{"compound": "trigonal In₅AlN₅As", "space_group": "P3m1", "system": "substitutional germanium impurity at the aluminum site (Ge_Al), substituted fraction x = 1/4", "method": "PBEsol+D3(BJ)", "remark": "doubtful: it includes the strain energy of another functional's geometry", "substitutional energy [eV]": 2.81}
{"compound": "monoclinic La₃Pt₄Ga₄", "space_group": "C2/m", "system": "substitutional nickel impurity at the platinum site (Ni_Pt) (6-fold site), substituted fraction x = 1/12", "method": "hybrid DFT (HSE06)", "remark": "doubtful: it includes the strain energy of another functional's geometry", "substitutional energy [eV]": 1.56}
{"compound": "pyrite-type PtP2", "space_group": "Pa-3", "system": "Te substituting for P, 1 in 32", "method": "DFT (PBEsol)", "substitutional energy [eV]": 2.38}
{"compound": "cubic double perovskite strontium aluminum tantalate", "system": "substitutional calcium impurity at the strontium site (Ca_Sr), substituted fraction x = 1/8", "method": "hybrid DFT (HSE06)", "substitutional energy [eV]": 0.27}
{"compound": "orthorhombic ordered CdS₀.₆Se₀.₄", "space_group": "Immm", "system": "substitutional chlorine impurity at the sulfur site (Cl_S) (site 1 of 2), substituted fraction x = 1/9", "method": "DFT (r2SCAN)", "substitutional energy [eV]": -0.57}
{"compound": "trigonal Ba₅Cr₅O₁₄", "space_group": "P-3m1", "system": "substitutional molybdenum impurity at the chromium site (Mo_Cr) (site 3 of 3), substituted fraction x = 1/5", "method": "DFT (r2SCAN)", "remark": "not the ground state; doubtful", "substitutional energy [eV]": 0.62}
{"compound": "orthorhombic Ga₅AlP₄Sb₂", "space_group": "Pmm2", "system": "substitutional tellurium impurity at the antimony site (Te_Sb), substituted fraction x = 1/8", "method": "SCAN+rVV10", "remark": "doubtful: it includes the strain energy of another functional's geometry", "substitutional energy [eV]": 0.45}
{"compound": "Ga4PAs3", "space_group": "Pm", "system": "Se substituting for As (site 5 of 6), 1 in 12", "method": "DFT-LDA", "remark": "doubtful: it includes the strain energy of another functional's geometry", "substitutional energy [eV]": 0.39}